Calculated properties

Cd_Ga defect in a free-standing GaSe monolayer / HSE06 (remark: a lower bound, as the guest's own compounds aren't counted; not checked against measurements) / uncharged-defect formation energy (Ga-rich, μ_Cd from bulk hcp Cd) 1.28 eV / uncharged-defect formation energy (Se-rich, μ_Cd from bulk hcp Cd) -0.14 eV
isolated ruthenium adatom on an unsupported 2H-MoTe2 monolayer / rev-vdW-DF2 (remark: the same atoms are lower as another defect; not checked against measurements) / charge-neutral formation energy, hcp Ru reference 4.13 eV
Ge on Sn's site beside a vacancy of S in free-standing monolayer 1T-SnS2 / r²SCAN+rVV10 (remark: a lower bound, as the guest's own compounds aren't counted; not checked against measurements) / E_form of the neutral defect, Sn-rich, Ge reference: diamond-structure bulk 1.93 eV / E_form of the neutral defect, S-rich, Ge reference: diamond-structure bulk 1.24 eV
substitutional Y on the W site in freestanding 2H-WS2 monolayer / rev-vdW-DF2 (remark: a lower bound, as the guest's own compounds aren't counted; not checked against measurements) / uncharged-defect formation energy (W-rich, μ_Y from bulk hcp Y) 0.85 eV / uncharged-defect formation energy (S-rich, μ_Y from bulk hcp Y) -1.64 eV
Hf_Zr in free-standing monolayer 1T-ZrSe2 / r²SCAN+rVV10 (remark: a lower bound, as the guest's own compounds aren't counted; not checked against measurements) / uncharged-defect formation energy (Zr-rich, μ_Hf from bulk hcp Hf) 0.09 eV / uncharged-defect formation energy (Se-rich, μ_Hf from bulk hcp Hf) -4.40 eV
Sb_Se defect in a free-standing InSe monolayer / HSE06 (remark: a lower bound, as the guest's own compounds aren't counted; not checked against measurements) / defect formation energy in the neutral charge state, In-rich limit, elemental solid Sb reference 0.92 eV / defect formation energy in the neutral charge state, Se-rich limit, elemental solid Sb reference 2.21 eV
Al on Mo's site in free-standing monolayer 2H-MoSe2 / rev-vdW-DF2 (remark: a lower bound, as the guest's own compounds aren't counted; not checked against measurements) / neutral dopant formation energy in Mo-rich conditions with fcc Al as the dopant reference 2.80 eV / neutral dopant formation energy in Se-rich conditions with fcc Al as the dopant reference 0.95 eV
substitutional Sn on the Se site in freestanding 2H-WSe2 monolayer / HSE06 (remark: not checked against measurements) / formation energy when neutral (from α-Sn and solid Se) 3.22 eV
single H adatom on a freestanding 1T-ZrS2 monolayer / HSE06 (remark: depends on the cell's size; not checked against measurements) / E^f[D^0] with H2(g) as the reservoir 0.88 eV
isolated tellurium adatom on an unsupported 2H-MoS2 monolayer / HSE06 (remark: not checked against measurements) / formation energy in the neutral charge state (μ_Te from bulk Te) 1.50 eV
an adatom of O on free-standing monolayer TiS3 / rev-vdW-DF2 (remark: the same atoms are lower as another defect; not checked against measurements) / E^f[D^0] with O2(g) as the reservoir -0.45 eV
In at the Ge site of monolayer GeS in its puckered, phosphorene-type phase (free-standing) / rev-vdW-DF2 (remark: not checked against measurements) / formation energy when neutral (from solid In and diamond-structure Ge) 0.31 eV
substitutional S on the N site (S_N) in freestanding monolayer h-BN / rev-vdW-DF2 (remark: depends on the cell's size; not checked against measurements) / formation energy when neutral (from α-S and N2 gas) 4.78 eV
Te_Se in free-standing monolayer 1T-PtSe2 / r²SCAN+rVV10 (remark: a lower bound, as the guest's own compounds aren't counted; not checked against measurements) / defect formation energy in the neutral charge state, Pt-rich limit, elemental solid Te reference -0.35 eV / defect formation energy in the neutral charge state, Se-rich limit, elemental solid Te reference 0.18 eV
S at the Se site of monolayer SnSe in its puckered, phosphorene-type phase (free-standing) / HSE06 (remark: not checked against measurements) / formation energy when neutral (from α-S and solid Se) -0.01 eV
Re on Zr's site in free-standing monolayer ZrNCl (β) / rev-vdW-DF2 (remark: depends on the cell's size; a carrier spreads over the cell; not checked against measurements) / formation energy when neutral (from hcp Re and hcp Zr) 6.95 eV
H on S's site in free-standing monolayer GaS / rev-vdW-DF2 (remark: a lower bound, as the guest's own compounds aren't counted; not checked against measurements) / energy of formation when neutral, gallium-rich, taking hydrogen from H2 gas 1.82 eV / energy of formation when neutral, sulfur-rich, taking hydrogen from H2 gas 3.10 eV
OH on Se's site in free-standing monolayer 1T-HfSe2 / HSE06 (remark: depends on the cell's size; a lower bound, as the guest's own compounds aren't counted; not checked against measurements) / formation energy in the neutral charge state in the Hf-rich limit, with O and H referenced to gas-phase O2 and H2, respectively -3.85 eV / formation energy in the neutral charge state in the Se-rich limit, with O and H referenced to gas-phase O2 and H2, respectively -1.53 eV
Ni on Pd's site in free-standing monolayer PdS2 (pentagonal) / HSE06 (remark: a hybrid suits the metal reservoir poorly; a lower bound, as the guest's own compounds aren't counted; not checked against measurements) / neutral dopant formation energy in S-rich conditions with fcc Ni as the dopant reference -1.14 eV / neutral dopant formation energy in Pd-rich conditions with fcc Ni as the dopant reference 0.15 eV
Mo on an outer site of N in free-standing monolayer MoSi2N4 / rev-vdW-DF2 (remark: not checked against measurements) / formation energy when neutral (from bcc Mo and N2 gas) 7.49 eV
C_Te defect in a free-standing GaTe monolayer / HSE06 (remark: a lower bound, as the guest's own compounds aren't counted; not checked against measurements) / E_f (q = 0), Ga-rich, μ_C from graphite 3.28 eV / E_f (q = 0), Te-rich, μ_C from graphite 4.21 eV